With r2SCAN+rVV10 on r2SCAN geometries, we obtain for one impact of a neutral 25 eV Ar atom on hydroxylated monoclinic HfO2(-111), with 2.3 terminal OH and 2.3 bridging OH per nm², after 4.6 exchanges per nm² of OH for Cl (incident along the normal, on a line that passes 0.71 Å from Cl 1.5 Å above the top and 0.86 Å from Hf 0.8 Å below the top, slab at 0 K, at the moment of the greatest force on the projectile) (remark: not checked against measurements; one trajectory, not a mean) a potential energy referenced to the undisturbed surface and a distant projectile of 10.08 eV.
With PBEsol on r2SCAN geometries, we obtain for one impact of a neutral 25 eV F atom on bare TiN(100) surface (incident along the normal, aimed at a point 0.1 Å from the highest Ti atom, on a line that passes 0.10 Å from Ti 0.2 Å below the top and 0.10 Å from N 2.2 Å below the top, slab at 0 K, at the moment of the greatest force on the projectile) (remark: not checked against measurements; one trajectory, not a mean) a potential energy referenced to the undisturbed surface and a distant projectile of 18.63 eV.
Calculations on one impact of a neutral 25 eV H atom on Si(100)-2×1 fully covered by H-Si-Si-H dimers (incident along the normal, aimed at a point 0.1 Å from the highest Si atom, on a line that passes 0.58 Å from H 1.4 Å above the top and 0.10 Å from Si at the top, slab at 0 K, at the moment of the greatest force on the projectile) with RPBE on r2SCAN geometries (remark: not checked against measurements; the pseudopotentials make the closest collision's repulsion too low; one trajectory, not a mean) yield a potential energy referenced to the undisturbed surface and a distant projectile of 20.83 eV.
Calculations on one impact of a neutral 25 eV Ar atom on initially bare W(110), after adding 14.2 F per nm² (incident along the normal, aimed at a point 0.1 Å from the highest W atom, on a line that passes 1.27 Å from F 1.6 Å above the top and 1.48 Å from F 1.6 Å above the top, slab at 0 K, at the moment of the greatest force on the projectile) with r2SCAN+rVV10 on r2SCAN geometries (remark: not checked against measurements; one trajectory, not a mean) yield a potential energy referenced to the undisturbed surface and a distant projectile of 14.02 eV.